Calculations on Y6BiO12 (R-3) (-2.4% uniaxial strain along [0001]) with r2SCAN yield an average lateral strain of 0.649 %. Calculations on C4SiTaTi2 (P3m1) (uniaxially strained by -0.8% along [0001]) with r2SCAN yield an average lateral strain of 0.245 %. With r2SCAN, we obtain for ordered Mg0.5Zn0.5Se (P3m1) (uniaxially strained by -3% along [0001]) an average lateral strain of 0.863 %. Calculations on zircon-type LuVO4 (I41/amd) (+2% uniaxial strain along [110]) with r2SCAN yield an average lateral strain of -0.789 %.